When the Cuᵢ defect in MgO (space group Fm-3m) is calculated with the study of a defect (r2SCAN, against HSE06's band edges, with one trapped carrier's self-interaction removed), the defect formation enthalpy at mid-gap E_F under the growth conditions most favourable to the defect is 6.99 eV and the formation energy of interstitial Cu at mid-gap, referenced to elemental Cu is 6.99 eV.

We ran r2SCAN on a KPb₃SnV₃O₁₂(11-21) slab (space group P-3) and found that its specific surface energy is 0.3 J/m^2.

We ran r2SCAN+rVV10 on NaSc₃₆As₃₂Te₈ (space group C2/m) and found that its elastic shear modulus is 47 GPa and its elastic modulus (E) is 118 GPa.

We ran r2SCAN on Be₃₂NiTe₃₂ (space group R3m) and found that its heat of formation is -0.4 eV/atom.

We ran r2SCAN on ThTcGaH₂ (space group Cmcm) and found that its magnetic moment is 0.0 μ_B/atom.

We ran r2SCAN on La₃YS₆ (space group C2/m) and found that its magnetic moment is 0.0 μ_B/atom.

When MgIn₂Te₄ (space group P-42c) is calculated with r2SCAN+rVV10, the mean atomic volume is 35 Å³ per atom.

We ran the study of a defect (r2SCAN+rVV10, along one configuration coordinate) on As on S's site in As4S6 (space group Fd-3m) and found that its full width at half height of the defect luminescence band at 300 K is 0.37 eV and its Huang-Rhys factor of the defect is 23.0.